KPN2 (space group I-42d)
functional: AFQMC on the volume (against r2SCAN)
correction by AFQMC to the volume: -0.7 %

Ca2AlSbO6 (space group P21/c)
functional: AFQMC on the volume (against r2SCAN)
correction by AFQMC to the volume: 0.1 %

rhombohedral ordered Ga₀.₅Al₀.₅N (space group R3̄m)
functional: AFQMC on the volume (against r2SCAN)
correction by AFQMC to the volume: 0.8 %